DFT results

| Crystal | Case | Theory | Shortest interfacial N–Ru bond, adsorbate N to surface Ru [Å] | Intra-adsorbate N–N bond length [Å] |
|---|---|---|---|---|
| N2 on Ru(0001) with 1.3 DMBD nm⁻² preadsorbed | 1.59 nm² cell, dmbd: 2,3-dimethylbutadiene | rev-vdW-DF2 | 1.94 | 1.13 |